hexagonal CuLuSe₂ (P6₃mc) was studied in r²SCAN, where its net magnetic moment μ equals 0.00 μB/atom.
Within r2SCAN+rVV10, SnTeO4F2 (P2/c) is found to have an E_f of -1.67 eV per atom.
Within r2SCAN+rVV10, hexagonal Bi₄Sn₃Th₈Sr₄Sb₅ (P6₃mc) is found to have a shear modulus μ of 30 GPa and a modulus of elasticity in tension of 77 GPa.
monoclinic Al₅AgTe₂Se₆ (P2) was studied in r2SCAN+rVV10, where its net magnetic moment μ equals 0.00 μB/atom.
Within HSE06 with spin-orbit coupling, ilmenite-type VCuO₃ (R3̄) is found to have a calculated electronic band gap of 1.44 eV.
Within r2SCAN+rVV10, monoclinic Ga₂InZn₂As₃Te₂ (C2) is found to have a compression modulus of 61 GPa.
Within r2SCAN+rVV10, tetragonal TaNaCs₂Te₄ (I4̄2m) is found to have a volume per atom of 40.6 Å³ per atom.
Within r2SCAN+rVV10, cubic AuCu₃Te₂ (I4₁32) is found to have a net magnetic moment μ of 0.00 μB/atom.